β-PbF2(111), ligand transfer F* + SiHCl(CH3)2 → Cl* + SiHF(CH3)2, which hands Cl to a top Pb atom (originally bonded to 7 F), 1.35 nm² cell
functional: r2SCAN+rVV10
remark: not checked against measurements; may include a rearrangement of the surface; other bonds change too
reaction energy at infinite separation of both reactants and products: -0.87 eV
E$_{des}$(product): 0.34 eV

Ta4N5 (space group I4/m), Sn on Ta's site, rich limits set by the pure elements or spontaneous vacancies, ignoring other compounds
functional: RPBE on r2SCAN geometries
remark: not checked against measurements
dissolution energy of Sn from bulk Sn (Ta-rich): 5.17 eV
dissolution energy of Sn from bulk Sn (N-rich): 3.41 eV

TiSi (space group Pnma, #62), point defect Hf$_\text{Si}$
functional: r2SCAN
remark: not checked against measurements
Hf impurity formation energy, referenced to bulk Hf and bulk Si: 3.89 eV

amorphous InGaZnO$_4$ with 6.9 OH/nm², band of the bend of OH bonded to Ga (the lower in wavenumber of 2 such; one mode per cell) at the reacting site before the step O-H* + MoO2Cl2 → O-MoO2Cl* + HCl, 1.2 nm² supercell
functional: PBEsol
remark: not checked against measurements; one small patch, and a learned potential made the glass
infrared band strength per cell for out-of-plane polarisation: 23 km/mol

β-Si3N4 (space group P63/m), interstitial P, charge +2, 1 unpaired electron, no free-carrier scattering, 1e20 defects/cm³, 300 K, relaxation-time approximation
functional: r2SCAN + T-matrix and Boltzmann transport
remark: this method missed its lab check on dopants that give free carriers; the defect's scattering is probably a little low; leaves out scattering by the defect's spin or reorientation; this method makes the pure crystal's conductivity far too high
cut-off frequency below which phonon modes account for 50% of the lattice heat conduction: 3.5 THz
Λ$_{ph}$ at 50% cumulative κ$_{ph}$: 270 nm

4H-SiC (space group P6$_3$mc, #186), B$_\text{C}$-Si$_\text{C}$ pair, minimum-energy configuration at every charge state
functional: r2SCAN
remark: not checked against measurements
min eig(P$_{ij}$), elastic dipole tensor, q = -1, E$_F$ − E$_{VBM}$ = 0 (positive for expansion): 27.2 eV
elastic dipole P$_{mid}$ (intermediate eigenvalue, positive for outward expansion of the crystal), charge -1, E$_F$ = VBM: 28.5 eV
largest principal value of the elastic dipole tensor in charge state -1 with the Fermi level at the VBM (positive for lattice expansion): 33.1 eV

NbF$_5$ on N(CH$_3$)$_2$-covered, Si-terminated NbSi$_2$(10$\bar{1}$2) (N(CH$_3$)$_2$ coverage 3.3 nm⁻²), 1.53 nm² surface supercell
functional: r2SCAN+rVV10//rev-vdW-DF2
remark: the same calculation in rev-vdW-DF2 missed its lab check on clean surfaces; the surface itself rearranges; an adsorbed state may be short-lived; a ligand has nearly left the adsorbed molecule; the search may have missed a lower arrangement of the layer
change in adsorption energy relative to the clean surface (positive = weaker binding): -0.23 eV

gaseous Ru(vtms)(CO)3, name: tricarbonyl(vinyltrimethylsilane)ruthenium
functional: G0W0@ωB97X-D3(BJ)//ωB97X-D3(BJ)
remark: not checked against measurements
ionization energy of occupied level 1, counted from the highest, degenerate levels grouped: 7.7 eV
ionization energy of occupied level 2, counted from the highest, degenerate levels grouped: 8.5 eV
ionization energy of occupied level 3, counted from the highest, degenerate levels grouped: 9.3 eV
ionization energy of occupied level 4, counted from the highest, degenerate levels grouped: 9.6 eV
ionization energy of occupied level 5, counted from the highest, degenerate levels grouped: 10.3 eV
ionization energy of occupied level 6, counted from the highest, degenerate levels grouped: 10.9 eV

gaseous CuF(hfac), name: fluoro(hexafluoroacetylacetonato)copper
functional: G0W0@ωB97X-D3(BJ)//ωB97X-D3(BJ)
remark: not checked against measurements
ionization energy of occupied level 25, counted from the highest, degenerate levels grouped: 16.9 eV
ionization energy of occupied level 26, counted from the highest, degenerate levels grouped: 17.4 eV
ionization energy of occupied level 27, counted from the highest, degenerate levels grouped: 17.4 eV
ionization energy of occupied level 28, counted from the highest, degenerate levels grouped: 17.4 eV
ionization energy of occupied level 29, counted from the highest, degenerate levels grouped: 17.5 eV
ionization energy of occupied level 30, counted from the highest, degenerate levels grouped: 18.3 eV

interfacial La in the Cu(111)/Si$_3$N$_4$(0001) coincidence interface (beta polymorph of Si$_3$N$_4$), 1 solute per 0.50 nm², 9:1 surface unit cell match, twist angle 0°, Si$_3$N$_4$ strain -0.3% and -0.3%
functional: RPBE
remark: the same calculation in r2SCAN missed its lab check; an idealized interface, with no sites tried inside the Si3N4; the conductor would break within itself first; the fracture surfaces are metastable; includes a transfer of charge that parted faces wouldn't have
effect of solute on work of separation, per solute atom, Rice-Wang (positive = cohesion-enhancing, negative = embrittling), Si$_3$N$_4$-side fracture surface carrying the solute: -1.27 eV

amorphous ternary oxide containing indium and gallium in a mole ratio of 1 to 5, O atom (bonded to 3 Ga at 1.83 to 1.94 Å), no defects, quench #6
functional: HSE06 on r2SCAN geometries
remark: such values missed their lab check; a learned potential made the glass
¹⁷O quadrupolar coupling constant C_Q: 5.84 MHz

bare (111)-oriented copper surface, surface Cu atom (bonded to 9 Cu, and to Cl of the adsorbate; level with the adsorbate-free surface's top heavy atom; one of 2 alike) beside intact adsorbed SiCl3, coverage 1.14 × 10¹⁴ cm⁻²
functional: r2SCAN on r2SCAN+rVV10 geometries
Bader atomic charge q(Cu) in the electronic ground state: 0.08 e
Bader charge on core-ionised Cu, counting the hole's positive charge: 0.58 e

restructured C54 TiSi$_2$(001) with 15.3 O nm⁻² adsorbed on the initially bare surface, removal of one surface atom as SiO(g), surface unit cell of 1.57 nm²
functional: r2SCAN+rVV10
remark: not checked against measurements; a rebuilt layer, which a real surface needn't reach; an upper bound; r2SCAN+rVV10's magnetism here may be an artefact
energy cost of removal at the easiest site found, with any ligands abstracted from the surface: 5.58 eV

bare Pt(111) facet, reaction WCl4* → WCl3* + Cl* (further dissociation; following WCl5 → WCl4* + Cl*; the grafted W is bonded to three Pt of the surface), surface cell area 1.07 nm²
functional: r2SCAN+rVV10
remark: its electronic state is in doubt
Bader net atomic charge on the reacting Pt atom, transition state: 0.14 e
Bader net atomic charge on the reacting W atom, transition state: 1.98 e
Bader net atomic charge on the reacting Cl atom, transition state: -0.40 e

reaction SiCl* → Cl* + Si* on Ni-terminated δ-Ni2Si(100) (axes b < a < c) precovered with 15.3 Si per nm², 1.05 nm² surface supercell
functional: optB88-vdW//rev-vdW-DF2
remark: the same calculation in rev-vdW-DF2 missed its lab check on clean surfaces' barriers; the barrier may be too high, as the path starts above the reactants' lowest state
reverse barrier height, E$_b$,rev, from products at infinite separation on the surface: 0.93 eV

Ta$_2$Si (space group I4/mcm, #140), suspended (100)-oriented film, 0.41 nm in thickness,, 4 atomic layers thick, Si-terminated top and bottom, current in the [001] direction at 300 K, site-projected within atomic spheres
functional: r2SCAN
layer-resolved ballistic conductance fraction (layer 1 from the top, Si plane): 11.4 %
layer-resolved ballistic conductance fraction (layer 2 from the top, Ta plane): 38.6 %

bare monoclinic HfO2(001), etch step Br2(g) → Br (on 1 Hf and 1 O) + Br (on 2 Hf), with the surface's Hf-O formed, and Hf-O parted (Br2 breaking its Br-Br bond), 1.06 nm² cell
functional: HSE06-D3(BJ)//r2SCAN+rVV10
remark: not checked against measurements; the surface is metastable, as it has a lower form
E$_{ads}$ before reaction (negative = bound): -1.61 eV
ΔE$_{rxn}$ (separated reactants → product): -1.71 eV

transition state for diffusion of H into the Si-terminated hexagonal MoSi2(10-11) surface, adsorbed hydrogen at 9.8 atoms per nm² (7 per cell), only the most loosely bound atom going subsurface, between its most favorable sites on the surface and at most 2.15 Å below it
functional: rev-vdW-DF2
lower of the two H vibrational frequencies perpendicular to the path (host atoms fixed): 1050 cm-1
higher of the two H vibrational frequencies perpendicular to the path (host atoms fixed): 1547 cm-1

amorphous mixed oxide of indium, gallium and zinc in the atomic proportions 2:3:1, Zn atom (bonded to 4 O; 3.35 Å from the defect) at interstitial H (charge +1; as a hydroxyl; nearest metals Ga at 2.5 Å, In at 2.6 Å, Zn at 2.7 Å, In at 2.8 Å and Ga at 2.8 Å)
functional: LAK on r2SCAN geometries
remark: such values missed their lab check; a learned potential made the glass; the sign means little, as η is near 1
QCC C_Q for Zn-67: -11.6 MHz

the reaction Mo(CH2CHCH2)Cp(CO)2* + O* → Mo(CH2CHCH)Cp(CO)2* + OH* on Mo(110) precovered with 4.6 O per nm², 1.75 nm² cell
functional: harmonic transition-state theory on RPBE//rev-vdW-DF2
remark: may be too fast, as any rise to the separated fragments isn't counted
log10 of the forward reaction rate per site in s⁻¹ at unit coverages and 200 °C: -3.3
log10 of the forward reaction rate per site in s⁻¹ at unit coverages and 300 °C: -0.5
log10 of the forward reaction rate per site in s⁻¹ at unit coverages and 400 °C: 1.6

an adatom of Ca on free-standing monolayer 2H-WSe2
functional: rev-vdW-DF2
remark: not checked against measurements
formation energy of the neutral defect relative to bulk fcc Ca: 0.97 eV

amorphous ternary oxide containing indium and zinc in a mole ratio of 5 to 1, O atom (bonded to 4 In at 2.08 to 2.47 Å), no defects, quench #6
functional: r2SCAN
remark: such values missed their lab check; a learned potential made the glass
¹⁷O quadrupolar coupling constant C_Q: -3.34 MHz
electric field gradient asymmetry parameter: 0.51

Si on Al's site near the interface of amorphous Al2O3 on amorphous SiO2, 1.0 Å into the amorphous Al2O3 from interface 2, at a site bonded to 4 O
functional: TASK
remark: one site in one model; a metastable level in HSE06; the same calculation in HSE06 missed its lab check
thermodynamic charge-state transition energy (0/-1) measured from the valence band top of amorphous Al$_2$O$_3$: 4.77 eV

β-Ga2O3 (space group C2/m), Fe on Ga's site next to In on Ga's site, charge +1, spin 2, on the Ga site with 6 O at a mean 2.00 Å and the Ga site with 6 O at a mean 2.00 Å, about C1 symmetry, nucleus: O with 1 Fe at 1.85 Å and 2 Ga at 1.88 to 2.01 Å, 1.85 Å from the atom with the most spin
functional: HSE06
remark: the ground state is unsure
oxygen-17 hyperfine interaction tensor eigenvalue closest to zero: -2.86 MHz
principal component of A(¹⁷O) with the second-largest magnitude: -8.69 MHz
¹⁷O A-tensor eigenvalue of largest magnitude: -15.3 MHz
core-polarization contribution to the ¹⁷O isotropic hyperfine coupling constant: 1.47 MHz

h-BN (space group P6$_3$/mmc, #194), Mg$_\text{B}$-Si$_\text{B}$ pair, at the measured lattice, charge +1, spin 1/2, about C1 symmetry, nucleus: B with 3 N at 1.44 to 1.45 Å, 1.44 Å from the atom with the most spin
functional: r2SCAN on HSE06 geometries
¹¹B nuclear quadrupole coupling eQV_zz/h: 3.69 MHz
Voronoi spin population of the atom: 0.001 electrons

Cl-atom loss on electron ionization of gaseous TeCl(NiPr$_2$) (products: Te(NiPr$_2$)⁺ + Cl + 2 e⁻)
functional: ωB97M-V//ωB97X-D3(BJ)
remark: not checked against measurements; a ground state's spin is unsure; spin-contaminated
0 K thermochemical limit for the reaction: 9.91 eV

an N vacancy near the interface of SiO2 on the polar faces of GaN, 3.2 Å into the GaN from interface 2, the N face, (000-1), of GaN against SiO2, at a site bonded to 4 Ga
functional: HSE06
remark: one site in one model; this method missed its lab check; includes rebonding
offset ΔQ of the potential energy minima in the configuration coordinate diagram, +1/-1: 9.2 amu^½ Å

hydrogen interstitial (H_i) in amorphous In-Sn oxide with In:Sn = 5:1, N = 155 atoms, sample 1, E$_F$ − E$_{CBM}$ = 0, with respect to ½H$_2$
functional: r2SCAN
remark: a learned potential made the glass; not checked against measurements; the trap may ionise in a larger cell; includes a lasting rearrangement of the glass
formation energy of a hydroxyl with two nearby trapped electrons at the most stable site in charge state -1: 0.89 eV

Ru (space group P6$_3$/mmc, #194), suspended (11$\bar{2}$0)-oriented film, 0.68 nm in thickness,, 5 atomic layers thick, top surface covered by an ordered fluorine overlayer at 5 atoms nm⁻²
functional: PBEsol on rescaled r2SCAN geometries
remark: functionals differ widely on its moments
highest atom-resolved magnetic moment: 0.00 Bohr magnetons

N$_2$O adsorbed on the (111) face of rhodium with an existing adlayer of 1.9 EtCp/nm², 1.57 nm² surface supercell
functional: rev-vdW-DF2
remark: this method missed its lab check on clean surfaces
energy of adsorption (negative = exothermic): -0.85 eV

H-covered 2×2 AlN(0001) with adsorbed N adatoms, reaction CH3(g) + H* → CH4(g) (abstraction by a radical) at a surface N adatom, surface cell area 1.00 nm²
functional: ωB97M-V//r2SCAN+rVV10
remark: not checked against measurements; an electron probably moves on adsorption; the surface has already gained unpaired spins
E$_{ads}$ before reaction (negative = bound): -0.69 eV

a single Mn adatom on Au(111) under 1.5% of biaxial compression
functional: transition-state theory on r2SCAN+rVV10
remark: not checked against measurements; the prefactor is assumed, and may be tenfold off
site-exchange rate per path with a top-layer atom, 25 °C: 37 s⁻¹
site-exchange rate per path with a top-layer atom, 100 °C: 5400 s⁻¹
site-exchange rate per path with a top-layer atom, 250 °C: 1.6e+06 s⁻¹
site-exchange rate per path with a top-layer atom, 400 °C: 3.8e+07 s⁻¹